Computed values

| Compound | Case | Theory | Remark | Result |
|---|---|---|---|---|
| Ti in place of Ni at the interface of NiSi(001) on Si(001) | 0.56×10¹⁴ per cm² | r2SCAN | the contact is strongly strained; an idealized interface; this method failed its lab check | energy of segregation to the interface from within NiSi -1.84 eV |
| Sb in place of Si at the interface of PdSi(001) on Si(111) | 1.3×10¹⁴ per cm² | r2SCAN | the reference site may not be converged; an idealized interface; this method failed its lab check | ΔE_seg (bulk Si → interface) -0.96 eV; energy of segregation to the interface from within PdSi -0.81 eV; transfer energy from bulk Si to bulk PdSi -0.14 eV |